DFT results

We ran r2SCAN+rVV10 on GdCBr (space group C2/m) and found that its bulk modulus K is 33 GPa.